DFT results

crystal & symmetry & case & experimental value & theory & remark & result \\
\hline
Ti4Rh5Ni & P4/mmm, no. 123 & - & - & optB88-vdW & - & density of states within about 0.2 eV of the Fermi energy 0.943 states/eV per atom \\
B2 HfRu & Pm-3m & -1% biaxial strain in the (110) plane & - & DFT-PBEsol & - & density of states within about 0.2 eV of the Fermi energy 0.219 states/eV per atom; strain energy 3.854 meV per atom; mean in-plane stress σ∥ (positive = tensile) -3.741 GPa \\
Fe2CoNi & I-4m2, no. 119 & +2.4% [110] uniaxial strain & - & DFT-PBEsol & - & density of states within about 0.2 eV of the Fermi energy 0.903 states/eV per atom; mean Fermi velocity ⟨vF⟩ 2.793 10⁵ m/s; spin polarization around the Fermi energy -49.01 %; highest spin magnetic moment among all atomic sites 2.548 Bohr magnetons; strain energy 4.478 meV per atom; uniaxial stress (+ tensile, − compressive) 5.514 GPa \\
Mo4FeCoB4 & P4/m, no. 83 & under biaxial strain of +2% in the (110) plane & - & revPBE & - & density of states within about 0.2 eV of the Fermi energy 0.577 states/eV per atom; spin polarization around the Fermi energy -10.61 %; highest spin magnetic moment among all atomic sites 1.955 Bohr magnetons \\
HfNbN2 & P4/mmm, no. 123 & - & - & DFT-r2SCAN & - & density of states within about 0.2 eV of the Fermi energy 0.443 states/eV per atom; mean Fermi velocity ⟨vF⟩ 8.089 10⁵ m/s \\
Sc2SeTe2 & P-6m2 & - & - & RPBE & doubtful & density of states within about 0.2 eV of the Fermi energy 0.044 states/eV per atom \\
Al & Fm-3m & - & shear modulus = 26.2 GPa (fcc, 99.996 mass% purity), Young's modulus = 72 GPa (fcc, 293 K), C11 = 108 GPa (fcc, single crystal, 298 K), C12 = 62 GPa (fcc, single crystal, 298 K) & RPBE & - & density of states within about 0.2 eV of the Fermi energy 0.392 states/eV per atom; mean Fermi velocity ⟨vF⟩ 14.95 10⁵ m/s; polycrystalline shear modulus in the Voigt-Reuss-Hill approximation 31.28 GPa; polycrystalline Young's modulus (Hill) 82.57 GPa; C11 111.7 GPa; C12 58.78 GPa \\
NiFe & R-3m, no. 166 & biaxially strained by +1.5% in the (0001) plane, cell otherwise fixed & unstrained Fe0.5Ni0.5 (alloy, Fm-3m): ordered moment = 2.54 μB (single crystal, for Fe, 300 K, disordered, neutron scattering) & DFT-PBE & - & density of states within about 0.2 eV of the Fermi energy 0.897 states/eV per atom; mean Fermi velocity ⟨vF⟩ 3.446 10⁵ m/s; spin polarization around the Fermi energy -58.24 %; highest spin magnetic moment among all atomic sites 2.523 Bohr magnetons \\